At the r2SCAN+rVV10 level, Ca3PbSe4 (Pmmm) shows a phononic thermal conductivity κ_ph parallel to the crystallographic a axis at room temperature from the BTE at the r2SCAN level of 4.52 W/(m K), a lattice thermal conductivity along the b axis at room temperature (BTE, r2SCAN) of 6.15 W/(m K), a c-axis phonon thermal conductivity κ_ph at room temperature (Boltzmann transport equation, r²SCAN meta-GGA) of 3.98 W/(m K), a phonon mean free path at 50% cumulative lattice thermal conductivity at room temperature (BTE, r2SCAN) of 37.0 nm, a direction-averaged phonon thermal conductivity of the isotopically pure crystal at room temperature from the Boltzmann transport equation with r2SCAN of 4.99 W/(m K) and a proportion of heat-carrying phonon scattering due to four-phonon interactions in an r2SCAN BTE calculation at room temperature of 10.5 %.
According to r2SCAN, Cu2SSe3SiZn (Cm) has a phononic thermal conductivity κ_ph parallel to the crystallographic a axis at room temperature from the BTE at the r2SCAN level of 5.33 W/(m K), a lattice thermal conductivity along the b axis at room temperature (BTE, r2SCAN) of 5.25 W/(m K), a c-axis phonon thermal conductivity κ_ph at room temperature (Boltzmann transport equation, r²SCAN meta-GGA) of 5.28 W/(m K), a phonon mean free path at 50% cumulative lattice thermal conductivity at room temperature (BTE, r2SCAN) of 166.3 nm, a direction-averaged phonon thermal conductivity of the isotopically pure crystal at room temperature from the Boltzmann transport equation with r2SCAN of 5.37 W/(m K) and a proportion of heat-carrying phonon scattering due to four-phonon interactions in an r2SCAN BTE calculation at room temperature of 10.9 %.
At the r2SCAN level, Mg2ScCr3Se8 (R-3m) (remark: without scattering by spins) shows a phononic thermal conductivity κ_ph parallel to the crystallographic a axis at room temperature from the BTE at the r2SCAN level of 9.12 W/(m K), a lattice thermal conductivity along the b axis at room temperature (BTE, r2SCAN) of 9.12 W/(m K), a c-axis phonon thermal conductivity κ_ph at room temperature (Boltzmann transport equation, r²SCAN meta-GGA) of 9.76 W/(m K), a direction-averaged phonon thermal conductivity of the isotopically pure crystal at room temperature from the Boltzmann transport equation with r2SCAN of 9.56 W/(m K) and a maximum directional lattice thermal conductivity at room temperature from the Boltzmann transport equation with r2SCAN of 9.76 W/(m K).
At the r2SCAN+rVV10 level, Cu2BeSiTe4 (I-42m) shows a phononic thermal conductivity κ_ph parallel to the crystallographic a axis at room temperature from the BTE at the r2SCAN level of 15.86 W/(m K), a lattice thermal conductivity along the b axis at room temperature (BTE, r2SCAN) of 15.86 W/(m K), a c-axis phonon thermal conductivity κ_ph at room temperature (Boltzmann transport equation, r²SCAN meta-GGA) of 12.38 W/(m K), a phonon mean free path at 50% cumulative lattice thermal conductivity at room temperature (BTE, r2SCAN) of 183.0 nm, a direction-averaged phonon thermal conductivity of the isotopically pure crystal at room temperature from the Boltzmann transport equation with r2SCAN of 15.27 W/(m K) and a proportion of heat-carrying phonon scattering due to four-phonon interactions in an r2SCAN BTE calculation at room temperature of 14.3 %.
According to r2SCAN+rVV10, Al2SiTe (I-42d) has a phononic thermal conductivity κ_ph parallel to the crystallographic a axis at room temperature from the BTE at the r2SCAN level of 16.66 W/(m K), a lattice thermal conductivity along the b axis at room temperature (BTE, r2SCAN) of 16.66 W/(m K), a c-axis phonon thermal conductivity κ_ph at room temperature (Boltzmann transport equation, r²SCAN meta-GGA) of 14.97 W/(m K), a phonon mean free path at 50% cumulative lattice thermal conductivity at room temperature (BTE, r2SCAN) of 194.2 nm, a direction-averaged phonon thermal conductivity of the isotopically pure crystal at room temperature from the Boltzmann transport equation with r2SCAN of 16.91 W/(m K) and a proportion of heat-carrying phonon scattering due to four-phonon interactions in an r2SCAN BTE calculation at room temperature of 8.1 %.
According to r2SCAN, monoclinic wolframite scandium niobate has a phononic thermal conductivity κ_ph parallel to the crystallographic a axis at room temperature from the BTE at the r2SCAN level of 8.78 W/(m K), a lattice thermal conductivity along the b axis at room temperature (BTE, r2SCAN) of 5.70 W/(m K), a c-axis phonon thermal conductivity κ_ph at room temperature (Boltzmann transport equation, r²SCAN meta-GGA) of 10.46 W/(m K), a phonon mean free path at 50% cumulative lattice thermal conductivity at room temperature (BTE, r2SCAN) of 22.8 nm, a direction-averaged phonon thermal conductivity of the isotopically pure crystal at room temperature from the Boltzmann transport equation with r2SCAN of 8.32 W/(m K) and a proportion of heat-carrying phonon scattering due to four-phonon interactions in an r2SCAN BTE calculation at room temperature of 4.0 %.
At the r2SCAN+rVV10 level, SiTe (Cmc21) shows a phononic thermal conductivity κ_ph parallel to the crystallographic a axis at room temperature from the BTE at the r2SCAN level of 13.23 W/(m K), a lattice thermal conductivity along the b axis at room temperature (BTE, r2SCAN) of 1.57 W/(m K), a c-axis phonon thermal conductivity κ_ph at room temperature (Boltzmann transport equation, r²SCAN meta-GGA) of 13.85 W/(m K), a phonon mean free path at 50% cumulative lattice thermal conductivity at room temperature (BTE, r2SCAN) of 27.7 nm, a direction-averaged phonon thermal conductivity of the isotopically pure crystal at room temperature from the Boltzmann transport equation with r2SCAN of 10.06 W/(m K) and a proportion of heat-carrying phonon scattering due to four-phonon interactions in an r2SCAN BTE calculation at room temperature of 9.8 %.
At the r2SCAN level, lithium magnesium germanate (Pc) shows a phononic thermal conductivity κ_ph parallel to the crystallographic a axis at room temperature from the BTE at the r2SCAN level of 17.26 W/(m K), a lattice thermal conductivity along the b axis at room temperature (BTE, r2SCAN) of 13.69 W/(m K), a c-axis phonon thermal conductivity κ_ph at room temperature (Boltzmann transport equation, r²SCAN meta-GGA) of 15.59 W/(m K), a phonon mean free path at 50% cumulative lattice thermal conductivity at room temperature (BTE, r2SCAN) of 57.2 nm, a direction-averaged phonon thermal conductivity of the isotopically pure crystal at room temperature from the Boltzmann transport equation with r2SCAN of 15.57 W/(m K) and a proportion of heat-carrying phonon scattering due to four-phonon interactions in an r2SCAN BTE calculation at room temperature of 3.6 %.
According to r2SCAN+rVV10, Al2Ge2O7 (C2/c) has a phononic thermal conductivity κ_ph parallel to the crystallographic a axis at room temperature from the BTE at the r2SCAN level of 11.58 W/(m K), a lattice thermal conductivity along the b axis at room temperature (BTE, r2SCAN) of 11.77 W/(m K), a c-axis phonon thermal conductivity κ_ph at room temperature (Boltzmann transport equation, r²SCAN meta-GGA) of 11.72 W/(m K), a phonon mean free path at 50% cumulative lattice thermal conductivity at room temperature (BTE, r2SCAN) of 111.2 nm, a direction-averaged phonon thermal conductivity of the isotopically pure crystal at room temperature from the Boltzmann transport equation with r2SCAN of 11.87 W/(m K) and a proportion of heat-carrying phonon scattering due to four-phonon interactions in an r2SCAN BTE calculation at room temperature of 9.9 %.
According to r2SCAN, BNGS (P321) has a phononic thermal conductivity κ_ph parallel to the crystallographic a axis at room temperature from the BTE at the r2SCAN level of 2.37 W/(m K), a lattice thermal conductivity along the b axis at room temperature (BTE, r2SCAN) of 2.37 W/(m K), a c-axis phonon thermal conductivity κ_ph at room temperature (Boltzmann transport equation, r²SCAN meta-GGA) of 3.55 W/(m K), a phonon mean free path at 50% cumulative lattice thermal conductivity at room temperature (BTE, r2SCAN) of 38.4 nm, a direction-averaged phonon thermal conductivity of the isotopically pure crystal at room temperature from the Boltzmann transport equation with r2SCAN of 2.77 W/(m K) and a proportion of heat-carrying phonon scattering due to four-phonon interactions in an r2SCAN BTE calculation at room temperature of 9.0 %.
At the r2SCAN level, Ra3Mo2O9 (R-3c) shows a phononic thermal conductivity κ_ph parallel to the crystallographic a axis at room temperature from the BTE at the r2SCAN level of 1.03 W/(m K), a lattice thermal conductivity along the b axis at room temperature (BTE, r2SCAN) of 1.03 W/(m K), a c-axis phonon thermal conductivity κ_ph at room temperature (Boltzmann transport equation, r²SCAN meta-GGA) of 1.19 W/(m K), a phonon mean free path at 50% cumulative lattice thermal conductivity at room temperature (BTE, r2SCAN) of 8.6 nm, a direction-averaged phonon thermal conductivity of the isotopically pure crystal at room temperature from the Boltzmann transport equation with r2SCAN of 1.09 W/(m K) and a proportion of heat-carrying phonon scattering due to four-phonon interactions in an r2SCAN BTE calculation at room temperature of 27.6 %.
According to r2SCAN, CuGa2AsS2 (I-4m2) has a phononic thermal conductivity κ_ph parallel to the crystallographic a axis at room temperature from the BTE at the r2SCAN level of 11.43 W/(m K), a lattice thermal conductivity along the b axis at room temperature (BTE, r2SCAN) of 11.43 W/(m K), a c-axis phonon thermal conductivity κ_ph at room temperature (Boltzmann transport equation, r²SCAN meta-GGA) of 7.45 W/(m K), a phonon mean free path at 50% cumulative lattice thermal conductivity at room temperature (BTE, r2SCAN) of 148.9 nm, a direction-averaged phonon thermal conductivity of the isotopically pure crystal at room temperature from the Boltzmann transport equation with r2SCAN of 10.18 W/(m K) and a proportion of heat-carrying phonon scattering due to four-phonon interactions in an r2SCAN BTE calculation at room temperature of 12.9 %.
According to r2SCAN, SrCaTi2Ge2O10 (P21) has a phononic thermal conductivity κ_ph parallel to the crystallographic a axis at room temperature from the BTE at the r2SCAN level of 3.42 W/(m K), a lattice thermal conductivity along the b axis at room temperature (BTE, r2SCAN) of 3.27 W/(m K), a c-axis phonon thermal conductivity κ_ph at room temperature (Boltzmann transport equation, r²SCAN meta-GGA) of 2.90 W/(m K), a phonon mean free path at 50% cumulative lattice thermal conductivity at room temperature (BTE, r2SCAN) of 15.6 nm, a direction-averaged phonon thermal conductivity of the isotopically pure crystal at room temperature from the Boltzmann transport equation with r2SCAN of 3.29 W/(m K) and a proportion of heat-carrying phonon scattering due to four-phonon interactions in an r2SCAN BTE calculation at room temperature of 6.8 %.
According to r2SCAN, zinc hexafluorogermanate (R-3) has a phononic thermal conductivity κ_ph parallel to the crystallographic a axis at room temperature from the BTE at the r2SCAN level of 5.15 W/(m K), a lattice thermal conductivity along the b axis at room temperature (BTE, r2SCAN) of 5.15 W/(m K), a c-axis phonon thermal conductivity κ_ph at room temperature (Boltzmann transport equation, r²SCAN meta-GGA) of 7.05 W/(m K), a phonon mean free path at 50% cumulative lattice thermal conductivity at room temperature (BTE, r2SCAN) of 20.3 nm, a direction-averaged phonon thermal conductivity of the isotopically pure crystal at room temperature from the Boltzmann transport equation with r2SCAN of 5.81 W/(m K) and a proportion of heat-carrying phonon scattering due to four-phonon interactions in an r2SCAN BTE calculation at room temperature of 11.1 %.
At the r2SCAN level, BaCaGe (Pnma) shows a phononic thermal conductivity κ_ph parallel to the crystallographic a axis at room temperature from the BTE at the r2SCAN level of 1.23 W/(m K), a lattice thermal conductivity along the b axis at room temperature (BTE, r2SCAN) of 1.49 W/(m K), a c-axis phonon thermal conductivity κ_ph at room temperature (Boltzmann transport equation, r²SCAN meta-GGA) of 1.32 W/(m K), a phonon mean free path at 50% cumulative lattice thermal conductivity at room temperature (BTE, r2SCAN) of 30.6 nm, a direction-averaged phonon thermal conductivity of the isotopically pure crystal at room temperature from the Boltzmann transport equation with r2SCAN of 1.36 W/(m K) and a proportion of heat-carrying phonon scattering due to four-phonon interactions in an r2SCAN BTE calculation at room temperature of 7.3 %.
At the r2SCAN level, AgAlS4Zn2 (I-42m) shows a phononic thermal conductivity κ_ph parallel to the crystallographic a axis at room temperature from the BTE at the r2SCAN level of 4.69 W/(m K), a lattice thermal conductivity along the b axis at room temperature (BTE, r2SCAN) of 4.69 W/(m K), a c-axis phonon thermal conductivity κ_ph at room temperature (Boltzmann transport equation, r²SCAN meta-GGA) of 3.49 W/(m K), a phonon mean free path at 50% cumulative lattice thermal conductivity at room temperature (BTE, r2SCAN) of 103.2 nm, a direction-averaged phonon thermal conductivity of the isotopically pure crystal at room temperature from the Boltzmann transport equation with r2SCAN of 4.37 W/(m K) and a proportion of heat-carrying phonon scattering due to four-phonon interactions in an r2SCAN BTE calculation at room temperature of 23.4 %.
According to r2SCAN, Mg4SSe2Te (P-4m2) has a phononic thermal conductivity κ_ph parallel to the crystallographic a axis at room temperature from the BTE at the r2SCAN level of 12.36 W/(m K), a lattice thermal conductivity along the b axis at room temperature (BTE, r2SCAN) of 12.36 W/(m K), a c-axis phonon thermal conductivity κ_ph at room temperature (Boltzmann transport equation, r²SCAN meta-GGA) of 6.86 W/(m K), a phonon mean free path at 50% cumulative lattice thermal conductivity at room temperature (BTE, r2SCAN) of 59.2 nm, a direction-averaged phonon thermal conductivity of the isotopically pure crystal at room temperature from the Boltzmann transport equation with r2SCAN of 11.14 W/(m K) and a four-phonon contribution to the total scattering rate of heat-carrying phonons at room temperature (r2SCAN) of 12 %.
According to r2SCAN, AlCu2InS4 (I-4) has a phononic thermal conductivity κ_ph parallel to the crystallographic a axis at room temperature from the BTE at the r2SCAN level of 6.52 W/(m K), a lattice thermal conductivity along the b axis at room temperature (BTE, r2SCAN) of 6.52 W/(m K), a c-axis phonon thermal conductivity κ_ph at room temperature (Boltzmann transport equation, r²SCAN meta-GGA) of 5.98 W/(m K), a phonon mean free path at 50% cumulative lattice thermal conductivity at room temperature (BTE, r2SCAN) of 172.3 nm, a direction-averaged phonon thermal conductivity of the isotopically pure crystal at room temperature from the Boltzmann transport equation with r2SCAN of 6.36 W/(m K) and a proportion of heat-carrying phonon scattering due to four-phonon interactions in an r2SCAN BTE calculation at room temperature of 15.0 %.
According to r2SCAN, Zn3Ta2O8 (C2/c) has a phononic thermal conductivity κ_ph parallel to the crystallographic a axis at room temperature from the BTE at the r2SCAN level of 6.29 W/(m K), a lattice thermal conductivity along the b axis at room temperature (BTE, r2SCAN) of 5.38 W/(m K), a c-axis phonon thermal conductivity κ_ph at room temperature (Boltzmann transport equation, r²SCAN meta-GGA) of 5.68 W/(m K), a phonon mean free path at 50% cumulative lattice thermal conductivity at room temperature (BTE, r2SCAN) of 96.1 nm, a direction-averaged phonon thermal conductivity of the isotopically pure crystal at room temperature from the Boltzmann transport equation with r2SCAN of 5.63 W/(m K) and a proportion of heat-carrying phonon scattering due to four-phonon interactions in an r2SCAN BTE calculation at room temperature of 6.9 %.
At the r2SCAN+rVV10 level, Bi3LaTe6 (P2_1/m) shows a phononic thermal conductivity κ_ph parallel to the crystallographic a axis at room temperature from the BTE at the r2SCAN level of 0.68 W/(m K), a lattice thermal conductivity along the b axis at room temperature (BTE, r2SCAN) of 1.23 W/(m K), a c-axis phonon thermal conductivity κ_ph at room temperature (Boltzmann transport equation, r²SCAN meta-GGA) of 0.45 W/(m K), a phonon mean free path at 50% cumulative lattice thermal conductivity at room temperature (BTE, r2SCAN) of 25.7 nm, a direction-averaged phonon thermal conductivity of the isotopically pure crystal at room temperature from the Boltzmann transport equation with r2SCAN of 0.79 W/(m K) and a proportion of heat-carrying phonon scattering due to four-phonon interactions in an r2SCAN BTE calculation at room temperature of 6.3 %.
According to r2SCAN+rVV10, PbSb2Te4 (R-3m) has a phononic thermal conductivity κ_ph parallel to the crystallographic a axis at room temperature from the BTE at the r2SCAN level of 1.31 W/(m K), a lattice thermal conductivity along the b axis at room temperature (BTE, r2SCAN) of 1.31 W/(m K), a c-axis phonon thermal conductivity κ_ph at room temperature (Boltzmann transport equation, r²SCAN meta-GGA) of 0.56 W/(m K), a phonon mean free path at 50% cumulative lattice thermal conductivity at room temperature (BTE, r2SCAN) of 8.8 nm, a direction-averaged phonon thermal conductivity of the isotopically pure crystal at room temperature from the Boltzmann transport equation with r2SCAN of 1.06 W/(m K) and a proportion of heat-carrying phonon scattering due to four-phonon interactions in an r2SCAN BTE calculation at room temperature of 10.7 %.
At the r2SCAN level, In5LiS8 (F-43m) shows a phononic thermal conductivity κ_ph parallel to the crystallographic a axis at room temperature from the BTE at the r2SCAN level of 3.90 W/(m K), a lattice thermal conductivity along the b axis at room temperature (BTE, r2SCAN) of 3.90 W/(m K), a c-axis phonon thermal conductivity κ_ph at room temperature (Boltzmann transport equation, r²SCAN meta-GGA) of 3.90 W/(m K), a phonon mean free path at 50% cumulative lattice thermal conductivity at room temperature (BTE, r2SCAN) of 116.6 nm, a direction-averaged phonon thermal conductivity of the isotopically pure crystal at room temperature from the Boltzmann transport equation with r2SCAN of 3.91 W/(m K) and a proportion of heat-carrying phonon scattering due to four-phonon interactions in an r2SCAN BTE calculation at room temperature of 8.3 %.
According to r2SCAN, Cs4FeGa3S8 (P1) (remark: without scattering by spins) has a phononic thermal conductivity κ_ph parallel to the crystallographic a axis at room temperature from the BTE at the r2SCAN level of 2.99 W/(m K), a lattice thermal conductivity along the b axis at room temperature (BTE, r2SCAN) of 0.57 W/(m K), a c-axis phonon thermal conductivity κ_ph at room temperature (Boltzmann transport equation, r²SCAN meta-GGA) of 0.52 W/(m K), a direction-averaged phonon thermal conductivity of the isotopically pure crystal at room temperature from the Boltzmann transport equation with r2SCAN of 1.39 W/(m K) and a maximum directional lattice thermal conductivity at room temperature from the Boltzmann transport equation with r2SCAN of 2.99 W/(m K).
According to r2SCAN, N4WZn3 (Pmn2_1) has a phononic thermal conductivity κ_ph parallel to the crystallographic a axis at room temperature from the BTE at the r2SCAN level of 36.89 W/(m K), a lattice thermal conductivity along the b axis at room temperature (BTE, r2SCAN) of 33.02 W/(m K), a c-axis phonon thermal conductivity κ_ph at room temperature (Boltzmann transport equation, r²SCAN meta-GGA) of 41.08 W/(m K), a phonon mean free path at 50% cumulative lattice thermal conductivity at room temperature (BTE, r2SCAN) of 208.7 nm, a direction-averaged phonon thermal conductivity of the isotopically pure crystal at room temperature from the Boltzmann transport equation with r2SCAN of 41.97 W/(m K) and a proportion of heat-carrying phonon scattering due to four-phonon interactions in an r2SCAN BTE calculation at room temperature of 8.5 %.